DFT results

Compound; Space group; Case; Method; Remark; Result
pyrrole adsorbed on bare CoSi2(111), ending in a Si-Co-Si trilayer; -; molecular adsorption, coverage 0.91 nm⁻²; r²SCAN+rVV10; -; "deformation energy of the surface 0.06 eV; adsorbate deformation energy 0.41 eV; adsorbate-surface interaction energy E_int at the adsorbed geometry -1.40 eV; nonlocal dispersion component of E_ads -0.37 eV"
CoSi; P213; free-standing 1.75 nm thick (100) film, 32 atomic layers, both faces Co/Si-terminated and cut 0.87 Å above the next Co/Si layer, 300 K, current along the more conductive in-plane <100> axis, by projection on atomic spheres; r²SCAN; "magnetic here, unlike the bulk, perhaps spuriously; functionals differ widely on its moments"; "G_layer/G_total (ballistic, layer 31 from the top, Si) 1.6 %; G_layer/G_total (ballistic, layer 32 from the top, Co) 8.6 %"
amorphous InZnO_x (In/Zn = 1/1); -; "Zn atom (with a share of the trapped electrons; neighbours O at 1.95, 1.97 and 2.01 Å; nearest metal In at 2.65 Å; 4.96 Å from the defect) at interstitial H (charge -1; as a hydroxyl; nearest metals Zn at 2.3 Å, In at 2.5 Å, In at 2.6 Å, In at 2.8 Å and In at 2.8 Å)"; LAK ΔSCF on r²SCAN geometries; "not checked against measurements; a learned potential made the glass; metals trap two of the electrons, and in HSE06 such forms are almost never as stable as charge +1; includes a lasting rearrangement of the glass; without the cell's charged background, about 0.2 eV higher per unit of positive charge"; Zn 2p XPS binding energy shift vs. the mean over Zn atoms in the defect-free film -0.18 eV
initially bare TiN(100), then modified (N replaced by 3 F: 1.4 per nm²); -; recoil ejection of F from the surface, T = 0 K, cell area A = 0.71 nm², E_recoil = 6.491 eV, outward and ⊥ surface, outermost F bound to 1 surface Ti, single trajectory; r²SCAN molecular dynamics; the fragment may still share charge with the slab where its flight was stopped; "maximum force opposing ejection of the F atom 3.09 eV/Å; F height change z − z0 at the peak restoring force 0.54 Å; trajectory angle to the surface normal upon detachment of the fluorine 5 deg; parallel kinetic energy E∥ of F on clearing the surface 0.01 eV; slab kinetic energy as the F atom clears the surface 0.18 eV; maximum atomic displacement in the slab as the F atom clears the surface 0.15 Å"
elementary step CH3Cl* + * → CH3* + Cl* on Ni(111); -; -; optB88-vdW//rev-vdW-DF2; not checked against measurements; energy change of the surface reaction, each species adsorbed on its own -1.35 eV
reaction Ir(C2H4)2Cp(g) + 23/2 H2(g) → Ir(s) + 9 CH4(g); -; -; optB88-vdW//rev-vdW-DF2; this method missed its lab check, putting depositions too far uphill; "E_elec(products) − E_elec(reactants) -10.75 eV; Gibbs reaction energy at 200 °C, all gases at 1 bar each -7.48 eV; Gibbs reaction energy at 300 °C, all gases at 1 bar each -7.15 eV; Gibbs reaction energy at 400 °C, all gases at 1 bar each -6.78 eV"
SiC; P6_3mc, No. 186; (3,3) stacking fault on (0001), 4H polytype, Zhdanov symbol read in the direction of the Si-terminated face; HSE06 on r²SCAN geometries; not checked against measurements; planar fault energy 1.7 mJ/m²
N on O's site in amorphous In-Zn oxide (In:Zn = 1:3); -; at an O site originally bonded to Zn at 1.95 Å, Zn at 2.00 Å, Zn at 2.03 Å, In at 2.05 Å; HSE; "a learned potential made the glass; not checked against measurements, and a related check on crystals missed; one site in one model"; (+/-) level relative to the valence band maximum 1.24 eV